SiC (space group P63mc), 4H polytype, in tension along [2-1-13], other stresses relaxed / DFT (r2SCAN) / distance between the Si-C neighbours that the load stretches most (at 0% tensile strain) 1.894 Å / distance between the Si-C neighbours that the load stretches most (at 1% tensile strain) 1.906 Å / distance between the Si-C neighbours that the load stretches most (at 2.5% tensile strain) 1.926 Å / distance between the Si-C neighbours that the load stretches most (at 5% tensile strain) 1.962 Å / distance between the Si-C neighbours that the load stretches most (at 7.5% tensile strain) 2.002 Å / distance between the Si-C neighbours that the load stretches most (at 10% tensile strain) 2.047 Å